Formula & Symmetry & Case & Functional & Remark & Result & measured \\
\hline
Sn3GeS2Se6 & P3m1 & under uniaxial strain of +2.4% in the [1-100] direction & r2SCAN+D3(BJ) & - & energy relative to the unstrained structure 4.510 meV per atom; stress along the uniaxial loading direction (positive for tension) 2.421 GPa & - \\
HfZr3Zn2In2 & I4mm & - & DFT-r2SCAN & - & density ρ 8.451 g/cm^3; ⟨d_NN⟩ 2.933 Å; unit cell dimension a 4.346 Å; c-axis length 16.91 Å; average bond length from Zr to its 12 closest atoms 3.049 Å; average bond length from Hf to its 12 closest atoms 3.043 Å & - \\
Sc4Sb3Se & Pm-3m & - & DFT-PBEsol & - & E_form -1.14 eV per atom & - \\
wurtzite beryllium selenide & - & sheared by +3% between the [1-100] and [11-20] axes & DFT-HSE06 & - & calculated min. direct gap 4.840 eV & unstrained BeSe (zincblende, F-43m): smallest direct gap 5.5 eV (direct gap at zone centre) \\
TiTa2C3 & Immm & with the lattice vectors of HfTa2C3 & DFT-r2SCAN & - & ⟨d_NN⟩ 2.245 Å; average distance from the Ti site to its 6 nearest neighbors 2.253 Å & - \\
Rb6OTe2 & Fm-3m & with the lattice vectors of Cs6OTe2 & DFT-r2SCAN & - & one-third of the trace of the high-frequency dielectric tensor 3.744; direction-averaged n(0) 1.935; optical birefringence (extraordinary minus ordinary) 0.000 & - \\
Ta2NbWO6 & R3 & - & DFT-r2SCAN & - & density ρ 10.83 g/cm^3; ⟨d_NN⟩ 2.101 Å; unit cell dimension a 4.828 Å; c-axis length 16.73 Å; average bond length from Nb to its 6 closest atoms 2.143 Å; average bond length from Ta to its 6 closest atoms 2.123 Å & - \\
TaIr2Cu & I4/mmm & -1.6% biaxial strain in the (001) plane & DFT-HSE06 & - & mean atomic volume 14.3 Å³ per atom & - \\
strontium hexafluoroplumbate & R-3 & sheared by +2.25% between the [1-100] and [11-20] axes & DFT-r2SCAN & - & calculated min. direct gap 4.653 eV & - \\
MgRhCu2 & P4/mmm & - & DFT-PBEsol & - & resistivity ρ at 300 K 7.7 uOhm cm & - \\
Sc4NO3 & Pm-3m & - & DFT-HSE06 & - & E_form -2.79 eV per atom & - \\
BaSnWO6 & P312 & - & DFT-r2SCAN & - & density ρ 6.275 g/cm^3; ⟨d_NN⟩ 2.032 Å; unit cell dimension a 5.382 Å; c-axis length 5.653 Å; average distance from the Sn site to its 6 nearest neighbors 2.061 Å & - \\
InGe2 & C2/m & - & vdW-DF-cx & - & average DOS within approximately ±0.2 eV of the Fermi level 0.450 states/eV per atom; average v_F 11.51 10⁵ m/s & - \\
Li3MoS3F3 & R3 & - & DFT-PBEsol & - & m_e* 0.81 m_0 & - \\
ScAgZnAl & F-43m & +3% biaxial strain in the (001) plane & DFT-r2SCAN & - & mean atomic volume 17.3 Å³ per atom & - \\
NiCuAl & Cmcm & -2.4% biaxial strain parallel to (010) & DFT-PBEsol & without LO-TO splitting & highest optical phonon frequency at Γ 379 1/cm & - \\